Calculated properties

crystal, space group, case, measured, theory, result
SrAg2GeS4, Pmn21, ε_biax = -1.5% in the (100) plane, "unstrained SrAg2GeS4 (tetragonal, I-42m): density = 4.688 g/cm³ (calculated from X-ray cell)", HSE06, cell parameter a 9.270 Å; b 6.555 Å; c-axis lattice parameter 6.396 Å; density 4.309 g/cc; mean NN distance 2.380 Å; shortest S nearest-neighbour distance 2.195 Å
Ca4SbBr5, C2/m, uniaxially strained by -1.5% along [010], -, HSE06, cell parameter a 18.76 Å; b 4.312 Å; c-axis lattice parameter 8.689 Å; density 3.328 g/cc; mean NN distance 2.965 Å; shortest Br nearest-neighbour distance 2.904 Å
V2Mn3CoSi2, R3m, -, -, r2SCAN, cell parameter a 3.958 Å; c-axis lattice parameter 19.38 Å; density 7.232 g/cc; mean NN distance 2.397 Å
Sc2S2Se, R-3m, -, -, r²SCAN+D3(BJ), cell parameter a 3.777 Å; c-axis lattice parameter 27.05 Å; density 3.474 g/cc; mean NN distance 2.549 Å
CdHg4SeTe4, Imm2, -, -, r2SCAN, cell parameter a 4.616 Å; b 4.617 Å; c-axis lattice parameter 32.20 Å; density 7.279 g/cc; mean NN distance 2.803 Å
TiV2NiSi2, R-3m, ε_biax = -4.5% in the (0001) plane, -, r2SCAN, cell parameter a 3.558 Å; c-axis lattice parameter 24.46 Å; density 4.917 g/cc; mean NN distance 2.426 Å; shortest Ti nearest-neighbour distance 2.586 Å; longest Ti–neighbour distance in the first coordination sphere 2.971 Å
WRu2Pt, Amm2, ε_biax = -3% in the (001) plane, -, r2SCAN, cell parameter a 3.727 Å; b 7.553 Å; c-axis lattice parameter 8.045 Å; density 17.04 g/cc; mean NN distance 2.613 Å; shortest W nearest-neighbour distance 2.573 Å
Sc3GeN, Pm-3m, under 12 GPa pressure, -, r2SCAN, cell parameter a 4.229 Å; density 4.864 g/cc; mean NN distance 2.290 Å; shortest Sc nearest-neighbour distance 2.114 Å; longest Sc–neighbour distance in the first coordination sphere 2.114 Å; ΔV/V -7.965 %